DFT results

Compound & Space group & Theory & Remark & Result \\
\hline
Cd6Se3TeS2 & P31m & HISS & - & hole mass (harmonic mean over directions) 0.348 m_e; shear modulus (Hill average) 17.82 GPa; Young's modulus (Hill average) 48.27 GPa; highest zone-centre vibration of the computed cell 280.5 cm⁻¹; energy of mixing from Cd2SeTe and Cd2SeS in the P3m1 structure -3.409 meV/atom; Poisson's ratio (Hill average) 0.354 \\
BaCaBiTaO6 & Cm & PBEsol & - & hole mass (harmonic mean over directions) 0.594 m_e \\
Mg2InSbO6 & R3 & r²SCAN & doubtful & hole mass (harmonic mean over directions) 2.918 m_e \\
KNa2RbAg2Bi2 & Pm & PBEsol & - & hole mass (harmonic mean over directions) 0.573 m_e; shear modulus (Hill average) 7.04 GPa; Young's modulus (Hill average) 18.84 GPa; highest zone-centre vibration of the computed cell 174.0 cm⁻¹; Poisson's ratio (Hill average) 0.338; longitudinal speed of sound in a polycrystal 2.351 km/s \\
Sr3Lu4O9 & R3 & r2SCAN+D3(BJ) & - & hole mass (harmonic mean over directions) 1.308 m_e; highest zone-centre vibration of the computed cell 682.1 cm⁻¹ \\
Ba2ZrMnO6 & Fm-3m & vdW-DF & not the ground state & hole mass (harmonic mean over directions) 3.479 m_e; largest spin moment on one atom 2.660 μB \\
ScAl2B2N5 & Imm2 & PBEsol & - & hole mass (harmonic mean over directions) 1.786 m_e; shear modulus (Hill average) 81.63 GPa; Young's modulus (Hill average) 218.7 GPa; Poisson's ratio (Hill average) 0.339; longitudinal speed of sound in a polycrystal 9.796 km/s \\
K4BaSnSe2Te2 & Pm & r2SCAN+rVV10+SOC & doubtful & hole mass (harmonic mean over directions) 3.275 m_e \\
NaInTe2 & I-42d & PBEsol & - & hole mass (harmonic mean over directions) 0.394 m_e; shear modulus (Hill average) 5.06 GPa; Young's modulus (Hill average) 13.98 GPa; elastic constant C11 35.36 GPa; elastic constant C12 19.66 GPa \\
BiSbTe5 & Cm & r2SCAN+D3(BJ) & - & hole mass (harmonic mean over directions) 0.587 m_e; shear modulus (Hill average) 7.53 GPa; Young's modulus (Hill average) 18.46 GPa; highest zone-centre vibration of the computed cell 176.6 cm⁻¹; Poisson's ratio (Hill average) 0.225 \\
NaAg3TiS4 & P-43m & r²SCAN & - & hole mass (harmonic mean over directions) 0.714 m_e \\
AcCuF6 & C2/m & PBEsol & doubtful & hole mass (harmonic mean over directions) 2.206 m_e \\
BaAs2P & C2/m & r²SCAN & - & hole mass (harmonic mean over directions) 0.535 m_e \\
Na2CaZnF6 & Fm-3m & r²SCAN & doubtful & hole mass (harmonic mean over directions) 2.079 m_e \\
CuInSiSe4 & I-4 & AM05 & - & hole mass (harmonic mean over directions) 0.355 m_e \\
CsRbH2Br4 & I422 & HSE06 & doubtful & hole mass (harmonic mean over directions) 1.323 m_e \\
Ba3La4O9 & R3 & MGGAC & doubtful & hole mass (harmonic mean over directions) 2.103 m_e \\
Ga2Al2As3Sb & Amm2 & MVS & - & hole mass (harmonic mean over directions) 0.246 m_e \\
Sc8S5O7 & C2 & BEEF-vdW & doubtful & hole mass (harmonic mean over directions) 0.826 m_e \\
Ga5NP3As & Imm2 & MS2 & - & hole mass (harmonic mean over directions) 0.197 m_e \\
BaSrPF & P4/nmm & r2SCAN+D4 & - & hole mass (harmonic mean over directions) 1.306 m_e \\
RbKPdBr3Cl & Pm & PBEsol & doubtful & hole mass (harmonic mean over directions) 3.151 m_e \\
Pb2SnBr6 & R-3m & LDA & - & hole mass (harmonic mean over directions) 2.034 m_e; shear modulus (Hill average) 7.94 GPa; Young's modulus (Hill average) 20.85 GPa; elastic constant C11 33.85 GPa; elastic constant C12 13.97 GPa \\
Cs2KInI4 & P2/m & r2SCAN+rVV10 & doubtful & hole mass (harmonic mean over directions) 1.190 m_e \\